DFT results

orthorhombic CuRh3Al4 (Pmmm, #47) by SevenNet-l3i5 (machine-learned potential) -> lowest ω_opt(Γ) (< 0 if imaginary) 52.37 cm⁻¹
tetragonal V2Sn (I4/mmm, #139), (100) biaxial strain, ε = -1% by HSE06 hybrid DFT -> DOS near EF (about ±0.2 eV) 0.436 states/eV per atom, average band velocity magnitude at EF 4.481 10⁵ m/s, E(ε) − E(0) 1.815 meV per atom, ⟨σ∥⟩ (tension positive) -2.162 GPa